DFT results

Formula  Case  Functional  Remark  Result
vacancy on the Si site with added H near the Si4O5N2/Si(001) interface  1.0 Å from interface 1 on the Si side  HISS  one site in one model; the passivant doesn't stay bonded at the defect; the defect moves or rebonds away from this site; the same calculation in HSE06 missed its lab check  transition level above valence band of Si (+1/0) 0.88 eV
interstitial H near the interface of SiO2 on Si(110)  0.3 Å into the Si from interface 1, bonded to 1 Si at charge +1, bonded to 1 Si at charge -1  r2SCAN  one site in one model; the same calculation in HSE06 missed its lab check  transition level above valence band of Si (+1/-1) 0.67 eV
a Si vacancy near the interface of HfO2 on Si(001)  1.6 Å into the Si from interface 2, the lower (001) face of Si against HfO2, at a site bonded to 4 Si  r2SCAN  one site in one model; one charge is only metastable; a nearby site is lower; a lower state of another sort isn't counted; the defect moves or rebonds away from this site; includes a wider rearrangement of the stack; not converged with the cell's size; the same calculation in HSE06 missed its lab check  transition level above valence band of Si (+1/0) 0.98 eV
H_i near the interfaces of the HfO2/SiO2/Si(001) stack  2.8 Å inside a-SiO2, from interface 3, the second interface of SiO2 with HfO2, bonded to 1 O in the +1 charge state and to 1 Si in the -1 state  HISS  one site in one model; its depth differs with its charge; the same calculation in HSE06 missed its lab check  transition level above valence band of Si (+1/-1) 1.05 eV
O_i near the interfaces of the ZrO2/SiO2/Si(001) stack  1.5 Å into the amorphous SiO2 from interface 3, the second interface of SiO2 with ZrO2, bonded to 1 O + 1 Si at charge 0, bonded to 2 Si at charge -2  TASK  one site in one model; one charge is only metastable; not converged with the cell's size; the same calculation in HSE06 missed its lab check  transition level above valence band of Si (0/-1) -1.10 eV; transition level above valence band of Si (0/-2) -1.22 eV; transition level above valence band of Si (-1/-2) -1.34 eV
interstitial oxygen near the interface between Si2N2O and Si(001)  Δz = 1.8 Å into Si from interface 2, 2 Si bonded in the 0 state, 2 Si in the -2 state  TASK  one site in one model; a metastable level in HSE06; the same calculation in HSE06 missed its lab check  transition level above valence band of Si (-1/-2) 0.50 eV
N dangling bond (backed by two Si) near the interface of Si3N4 on Si(001)  distance from interface 1 into the amorphous Si3N4: 3.1 Å  TASK  one site in one model; one charge is only metastable; the glass itself may hold the carrier; the same calculation in HSE06 missed its lab check  transition level above valence band of Si (0/-1) -0.73 eV